{"formula": "B≡Si3 in place of •C≡Si3 near the {0001} 4H-SiC–SiO2 interface", "case": "1.0 Å deep in 4H-SiC, interface 2, C-face (000-1) 4H-SiC/SiO2", "xc": "r2SCAN", "remark": "one site in one model; the same calculation in HSE06 missed its lab check", "thermodynamic charge-state transition energy (+1/0) measured from the valence band top of 4H-SiC [eV]": 0.01, "thermodynamic charge-state transition energy (0/-1) measured from the valence band top of 4H-SiC [eV]": 1.70}
{"formula": "MgZnO2 (Pmc21) with Zr on 6.25% of the Mg sites (1.3×10²¹ cm⁻³)", "case": "ordered alloy, periodic array of neutral dopants, at the undoped r2SCAN lattice, no spin-orbit coupling", "xc": "HSE06 on r2SCAN geometries", "remark": "not checked against measurements", "doped-to-undoped band velocity ratio at the Fermi surface, corrected for supercell band folding": 1.03, "retained spectral weight (unfolded band, Fermi surface) [%]": 90, "fraction of the band's weight on zirconium at the Fermi surface [%]": 2.5, "projected weight of the undoped band on the atom to be replaced, at the Fermi surface [%]": 0.6}
{"formula": "rutile germanium(IV) oxide", "sg": "#136", "case": "Al_{Ge}-Ga_{Ge}, charge 0, spin 1, about Cs symmetry, nucleus: O with 2 Ge at 1.97 to 2.01 Å and 1 Ga at 2.06 Å, 3.0 Å from the atom with the most spin", "xc": "HSE06", "p-projected spin magnetization within the atom's PAW sphere [electrons]": 0.673}
{"formula": "zinc-blende cadmium(II) telluride", "case": "Cd_{Te}, charge 0, atom: Cd with 4 Cd at 2.83 to 2.90 Å, part of the defect", "xc": "HSE06 ΔSCF on r2SCAN geometries", "remark": "such values missed their lab check, which had only other elements", "ΔEB(Cd 3d) relative to the perfect crystal [eV]": 0.21}
{"formula": "the reaction Ru(dmpd)2* → Ru(CH3C(CH)CHC(CH2)CH3)(dmpd)* + H* on Ru(0001) precovered with 10.1 H per nm²", "case": "1.59 nm² cell, dmpd: 2,4-dimethylpentadienyl", "xc": "rev-vdW-DF2", "remark": "this method missed its lab check on clean surfaces' barriers; the search may have missed a lower arrangement of the layer", "Ea from the adsorbed reactant [eV]": 0.32, "transition-state destabilization relative to the clean surface, both energies referenced to the gas (positive = less stable) [eV]": 0.40}
{"formula": "wurtzite AlN", "sg": "P63mc", "case": "interstitial As, neutral, 1 unpaired electron, 1e20 defects/cm³", "xc": "PBEsol (partly with r2SCAN force constants) + T-matrix and Boltzmann transport", "remark": "the same calculation in r2SCAN missed its lab check; leaves out scattering by the defect's spin or reorientation", "average phonon-defect relaxation rate 1/τ at 2 THz, force-constant change only [ns⁻¹]": 1.5, "average phonon-defect relaxation rate 1/τ at 3 THz, force-constant change only [ns⁻¹]": 11, "average phonon-defect relaxation rate 1/τ at 4 THz, force-constant change only [ns⁻¹]": 88, "average phonon-defect relaxation rate 1/τ at 6 THz, force-constant change only [ns⁻¹]": 210, "average phonon-defect relaxation rate 1/τ at 8 THz, force-constant change only [ns⁻¹]": 180, "average phonon-defect relaxation rate 1/τ at 12 THz, force-constant change only [ns⁻¹]": 180}
{"formula": "wurtzite ZnO with Sn on 4.17% of the cation sites and compensating vacancies on 4.17% of the cation sites", "case": "stress-free, one quasi-random Zn44Sn2O48 cell, uniform polarization reversal through the layered hexagonal structure", "xc": "PBEsol", "remark": "not checked against measurements", "barrier height for polarization switching [meV per formula unit]": 71.8, "ΔE(reversed − initial), same dopant site occupancy [meV per formula unit]": 1.8, "spontaneous polarisation along c, taken as half the switched charge [μC/cm2]": 75.0}
{"formula": "transfer of one hydrogen atom from Si3H8* to the surface, leaving SiH3SiHSiH3*, on NiSi(111) (Ni/Si-terminated, 8.6 preadsorbed CO/nm²)", "case": "surface cell area 1.16 nm²", "xc": "rev-vdW-DF2", "remark": "this method missed its lab check on clean surfaces' barriers; the surface itself rearranges; the barrier may be too high, as the path starts above the reactants' lowest state; the layer rearranges into a higher form than its reference, and a lower one may exist", "Ea from the adsorbed reactant [eV]": 1.74}
{"formula": "SiH3CH3* → SiH2CH3* + H* step on Si-terminated CoSi2(111) at an acetylacetonate (acac) precoverage of 3.4 nm⁻²", "case": "1.49 nm² cell, acac: acetylacetonate", "xc": "r2SCAN+rVV10//rev-vdW-DF2", "remark": "the same calculation in rev-vdW-DF2 missed its lab check on clean surfaces' barriers; the layer has a lower arrangement that the search missed; the clean surface's cell may differ in width", "transition-state destabilization relative to the clean surface, both energies referenced to the gas (positive = less stable) [eV]": 0.44}
{"formula": "amorphous InGaZnO4 (cooled at 270 K/ps)", "case": "H atom (neighbours Zn at 1.66 Å (which has 3 O), Zn at 1.69 Å (3 O); nearest O at 2.78 and 2.81 Å) at an O vacancy holding one H (charge 0; as H on metal; the missing O was bonded to 1 In and 3 Zn; nearest metals Zn at 1.9 Å, Zn at 2.1 Å, Zn at 2.3 Å, In at 2.5 Å and Ga at 3.7 Å)", "xc": "HSE06 on r2SCAN geometries", "remark": "a learned potential made the glass; the structure isn't a minimum in HSE06; this form is never the stable one in HSE06", "s-projected atomic spin population (PAW sphere) [electrons]": 0.006}
{"formula": "GaH2F···SiH3F product complex formed by gas-phase ligand exchange between GaHF2 and SiH4", "case": "spin multiplicity 1", "xc": "ωB97X-D3(BJ)", "ΔS with respect to the free reactants at 298 K and 1 bar [J/(mol K)]": -129.7, "Hirshfeld partial charge summed over the first reactant's atoms [e]": -0.11}
{"formula": "TiO2 (titanium(IV) oxide)", "sg": "#141", "case": "mode I cleavage on (001), anatase structure", "xc": "r2SCAN", "remark": "this method missed its lab check; leaves out plastic flow and lattice trapping", "critical mode-I stress intensity factor from the Griffith criterion [MPa m^0.5]": 0.60}
{"formula": "hydroxylated α-cristobalite SiO2(101) (single silanols, 4.9 OH/nm²)", "case": "Si atom (in Cl2Si; bonded to 2 Cl, and to 2 O of the surface) of the adsorbed product of the step O-H* + O-SiCl3* → (O)2SiCl2* + HCl (earlier: SiCl4 binds at O-H and loses Cl as HCl), surface concentration Γ = 0.61 nm⁻²", "xc": "PBEsol ΔSCF on r2SCAN+rVV10 geometries", "remark": "its lab check passed, but had no case like this; the product may have lower forms", "EB(Si 2p3/2) (adsorbate-free surface E_vac = 0, calibrated to one experimental line) [eV]": 109.40, "Si 2p3/2 chemical shift referenced to the substrate's own Si 2p3/2 line [eV]": 1.00}
{"formula": "clean GaN(10-10) surface", "case": "ordered monolayer of the carboxylic acid C8H8O2 (R-COOH → RCOO* + H*, R = benzyl, H* on a surface anion), 4.06 molecules/nm², 2 per cell", "xc": "rev-vdW-DF2", "mean count of surface attachment bonds [per molecule]": 1.5, "mean O_ads–Ga_surf bond length [Å]": 1.95}
{"formula": "reaction 4 Ti(CH3)Cl3(g) → Ti(s) + 3 TiCl4(g) + 4 CH3(g)", "xc": "ωB97M(2) with measured sublimation enthalpies", "remark": "the same calculation in ωB97M-V missed its lab check", "heat of reaction at 298 K (ΔH) [eV]": 6.61}
{"formula": "h-boron nitride", "case": "Be_{B}-V_{B}, at the measured lattice, charge -1, spin 1/2, about C1 symmetry, nucleus: N with 3 B at 1.43 to 1.45 Å, 2.36 Å from the atom with the most spin", "xc": "r2SCAN on HSE06 geometries", "remark": "in a test radical the isotropic part was over 25% off the all-electron value", "¹⁴N isotropic hyperfine coupling constant [MHz]": 15.3, "¹⁴N anisotropic hyperfine constant b (A∥ = a + 2b) [MHz]": 2.98}